PBE0-D3(BJ) gives the gas-phase reaction PtMe2(PMe3)2 → PtMe2(PMe3) + PMe3 (remark: not checked against measurements) a BDE_298 of 192.2 kJ mol⁻¹ and a reaction entropy at 298 K and 1 bar of 202 J/(mol K). ωB97M(2)//PBE0-D3(BJ) gives the gas-phase reaction MnI(CO)5 → Mn(CO)5 + I a BDE_298 of 226.6 kJ mol⁻¹. CCSD(T)//PBE0-D3(BJ) predicts that the gas-phase reaction Zr(SiH3)4 → Zr(SiH3)3 + SiH3 (remark: not checked against measurements) has a BDE_298 of 228.7 kJ mol⁻¹. PBE0-D3(BJ) predicts that the gas-phase reaction Zr(OMe)3(OSiMe3) → Zr(OMe)3 + OSiMe3 (remark: not checked against measurements) has a BDE_298 of 529.4 kJ mol⁻¹ and a reaction entropy at 298 K and 1 bar of 194 J/(mol K). CCSD(T)//PBE0-D3(BJ) predicts that the gas-phase reaction GeH2Et2 → GeHEt2 + H has a BDE_298 of 359.1 kJ mol⁻¹. PBE0-D3(BJ) predicts that the gas-phase reaction AsF3 → AsF2 + F has a BDE_298 of 471.8 kJ mol⁻¹ and a reaction entropy at 298 K and 1 bar of 146 J/(mol K). r²SCAN-D4//PBE0-D3(BJ) gives the gas-phase reaction CH3Cl → CH2Cl + H a BDE_298 of 392.8 kJ mol⁻¹. CCSD(T)//PBE0-D3(BJ) predicts that the gas-phase reaction InCpMe2 → InCpMe + Me (remark: not checked against measurements) has a BDE_298 of 245.0 kJ mol⁻¹.